DFT results

Formula	System	Functional	Remark	Result
bare (0001) face of ruthenium	reaction HfCp(NMe2)3 → C11H22HfN3* + H* (by C-H scission; HfCp(NMe2)3 = (cyclopentadienyl)tris(dimethylamido)hafnium) at a full inhibitor layer of pyridine (bound by pyridine → pyridine*; 2.5 per nm²), 1.57 nm² cell, gas at 10 Pa	transition-state theory on rev-vdW-DF2//r2SCAN+rVV10	not checked against measurements; a product has no bond to the surface, and might desorb; an unconfirmed saddle; assumes that the H is carried off; with estimated vibrations	log10 of the net rate per site in s⁻¹, ignoring competing reactions (150 °C) -8.4; log10 of the net rate per site in s⁻¹, ignoring competing reactions (250 °C) -8.1; log10 of the net rate per site in s⁻¹, ignoring competing reactions (350 °C) -7.9
p(2×2) asymmetric-dimer structure of clean Si(100)	reaction GeCl4 → GeCl3* + Cl*, 1.18 nm² cell, gas at 10 Pa	transition-state theory on optB88-vdW//r2SCAN+rVV10	r2SCAN+rVV10 missed its lab check on sticking probabilities; a lower path may exist; a lower, reacted state exists	log10 of the net rate per site in s⁻¹, ignoring competing reactions (150 °C) 4.2; log10 of the net rate per site in s⁻¹, ignoring competing reactions (250 °C) 4.0; log10 of the net rate per site in s⁻¹, ignoring competing reactions (350 °C) 3.6; log10 of the net rate per site in s⁻¹, ignoring competing reactions (450 °C) 3.3
bare (110) face of molybdenum	reaction MoCl5 → MoCl5* (between the inhibitors) at a full inhibitor layer of 1-hexyne (bound by BuCCH → C6H9* + ½ H2; 5.9 per nm²), less one molecule per cell,, 1.54 nm² cell, gas at 10 Pa	transition-state theory on r2SCAN+rVV10	not checked against measurements; from a constrained structure, not a true saddle; the adsorbed precursor is ionized, so this holds only at about one per cell; the product can fall back, so it assumes a further step that takes 1 s; the top may be a constrained point on the way into the layer; with estimated vibrations	log10 of the net rate per site in s⁻¹, ignoring competing reactions (250 °C) 2.9; log10 of the net rate per site in s⁻¹, ignoring competing reactions (400 °C) -0.8; log10 of the net rate per site in s⁻¹, ignoring competing reactions (550 °C) -3.2
amorphous Si3N4, surface groups: 4.3 NH2/nm² + 4.3 NH/nm²	reaction NH2* + nPrCOOH → C4H7O2* + NH3 (nPrCOOH = butanoic acid), 1.16 nm² cell, gas at 10 Pa	transition-state theory on HSE06-D3(BJ)//r2SCAN+rVV10	r2SCAN+rVV10 missed its lab check on sticking probabilities; its edge-sharing tetrahedra may be unusually reactive; one patch of a glass that a learned potential made; the slab has a lower form	log10 of the net rate per site in s⁻¹, ignoring competing reactions (150 °C) 0.0; log10 of the net rate per site in s⁻¹, ignoring competing reactions (250 °C) 0.0; log10 of the net rate per site in s⁻¹, ignoring competing reactions (350 °C) -0.2; log10 of the net rate per site in s⁻¹, ignoring competing reactions (450 °C) -0.2
bare W(110)	reaction Hf(MeCp)2Me(OMe) → C14H19HfO* + H* (by C-H scission; Hf(MeCp)2Me(OMe) = methoxo(methyl)bis(methylcyclopentadienyl)hafnium), 1.13 nm² cell, gas at 10 Pa	transition-state theory on rev-vdW-DF2//r2SCAN+rVV10	this method missed its lab check on sticking probabilities; crowded by its periodic images; the adsorbed molecule has a nearly broken bond; with estimated vibrations	log10 of the net rate per site in s⁻¹, ignoring competing reactions (150 °C) 4.1; log10 of the net rate per site in s⁻¹, ignoring competing reactions (250 °C) 4.1; log10 of the net rate per site in s⁻¹, ignoring competing reactions (350 °C) 4.0; log10 of the net rate per site in s⁻¹, ignoring competing reactions (450 °C) 4.0
methylated a-SiO2 representing SiOCH, with surface densities of 2.8 nm⁻² for Si-CH3 and 1.4 nm⁻² for OH	reaction C4H12NSi* + H2O → C4H13NOSi + H* at a full inhibitor layer of bis(dimethylamino)dimethylsilane (bound by SiMe2(NMe2)2 + H* → SiC4H12N* + C2H7N; 0.7 per nm²), 1.45 nm² cell, gas at 10 Pa	transition-state theory on HSE06-D3(BJ)//r2SCAN+rVV10	r2SCAN+rVV10 missed its lab check on layers' densities and losses; one patch of a glass that a learned potential made; the slab may have a lower form	log10 of the net rate per site in s⁻¹, ignoring competing reactions (150 °C) -17.4; log10 of the net rate per site in s⁻¹, ignoring competing reactions (250 °C) -14.1; log10 of the net rate per site in s⁻¹, ignoring competing reactions (350 °C) -11.9; log10 of the net rate per site in s⁻¹, ignoring competing reactions (450 °C) -10.2
amorphous WO3 with 4.1 × 10¹⁴ OH/cm² (model of W native oxide)	reaction O-H* + Ru(tmm)(CO)3 → O-Ru(CO)3(tmm·H)* (Ru(tmm)(CO)3 = tricarbonyl(trimethylenemethane)ruthenium) at a full inhibitor layer of acetic acid (bound by AcOH + OH* → C2H3O2* + H2O; 3.4 per nm²), 1.46 nm² cell, gas at 10 Pa	transition-state theory on optB88-vdW//r2SCAN+rVV10	not checked against measurements; an unconfirmed saddle; one patch of a glass that a learned potential made; the product can fall back, so it assumes a further step that takes 1 s; with estimated vibrations	log10 of the net rate per site in s⁻¹, ignoring competing reactions (150 °C) -16.8; log10 of the net rate per site in s⁻¹, ignoring competing reactions (250 °C) -16.3; log10 of the net rate per site in s⁻¹, ignoring competing reactions (350 °C) -15.9
a-TiO2 with an OH site density of 4.1 sites/nm²	reaction O-H* + Ru(dmpd)2 → O-Ru(dmpd)* + Hdmpd (Ru(dmpd)2 = bis(2,4-dimethylpentadienyl)ruthenium), 1.46 nm² cell, gas at 10 Pa	transition-state theory on r2SCAN+rVV10	this method missed its lab check on sticking probabilities; one patch of a glass that a learned potential made; the product can fall back, so it assumes a further step that takes 1 s	log10 of the net rate per site in s⁻¹, ignoring competing reactions (150 °C) 0.0; log10 of the net rate per site in s⁻¹, ignoring competing reactions (250 °C) 0.4; log10 of the net rate per site in s⁻¹, ignoring competing reactions (350 °C) 1.2; log10 of the net rate per site in s⁻¹, ignoring competing reactions (450 °C) 1.5
a-Al2O3 with an OH site density of 7.2 sites/nm²	reaction C5H9O2* + H* → tBuCOOH at a full inhibitor layer of pivalic acid (bound by tBuCOOH + OH* → C5H9O2* + H2O; 3.6 per nm²), 1.11 nm² cell	transition-state theory on optB88-vdW//r2SCAN+rVV10	r2SCAN+rVV10 missed its lab check on layers' densities and losses; one patch of a glass that a learned potential made; the loss may only thin the layer; the slab has a lower form	log10 of the net rate per site in s⁻¹, ignoring competing reactions (150 °C) -0.2; log10 of the net rate per site in s⁻¹, ignoring competing reactions (250 °C) 3.5; log10 of the net rate per site in s⁻¹, ignoring competing reactions (350 °C) 5.9; log10 of the net rate per site in s⁻¹, ignoring competing reactions (450 °C) 7.6
hydroxylated monoclinic ZrO2(-111), with 4.5 bridging OH per nm²	reaction O-H* + MoO2Cl2 → O-MoO2Cl* + HCl at a full inhibitor layer of butanethiol (bound by BuSH + OH* → C4H9S* + H2O; 3.0 per nm²), 1.33 nm² cell, gas at 10 Pa	transition-state theory on r2SCAN+rVV10	not checked against measurements; from a constrained structure, not a true saddle; the products lie above the transition state; the separated products may be too high; with estimated vibrations	log10 of the net rate per site in s⁻¹, ignoring competing reactions (550 °C) 3.7
Si0.5Ge0.5(100)-(2×1):H (1 H per dimer atom)	reaction SiH3Me → SiH2Me* + H* (opening one of the surface's Si-Ge bonds; SiH3Me = methylsilane), 1.22 nm² cell, gas at 10 Pa	transition-state theory on r2SCAN+rVV10	this method missed its lab check on sticking probabilities; one random arrangement of the alloy; with estimated vibrations	log10 of the net rate per site in s⁻¹, ignoring competing reactions (150 °C) -19.2; log10 of the net rate per site in s⁻¹, ignoring competing reactions (250 °C) -15.1; log10 of the net rate per site in s⁻¹, ignoring competing reactions (350 °C) -12.3; log10 of the net rate per site in s⁻¹, ignoring competing reactions (450 °C) -10.3
a-HfO2 with an OH site density of 6.7 sites/nm²	reaction [C6H6N]* + Hf(MeCp)2Me2 → Me* + [C6H6N]Hf(MeCp)2Me (Hf(MeCp)2Me2 = dimethylbis(methylcyclopentadienyl)hafnium) at a full inhibitor layer of aniline (bound by aniline + OH* → C6H6N* + H2O; 4.2 per nm²), less one molecule per cell,, 1.19 nm² cell, gas at 10 Pa	transition-state theory on ωB97M-V//r2SCAN+rVV10	not checked against measurements; from a constrained structure, not a true saddle; one patch of a glass that a learned potential made; with estimated vibrations	log10 of the net rate per site in s⁻¹, ignoring competing reactions (150 °C) -12.0; log10 of the net rate per site in s⁻¹, ignoring competing reactions (250 °C) -10.3; log10 of the net rate per site in s⁻¹, ignoring competing reactions (350 °C) -9.2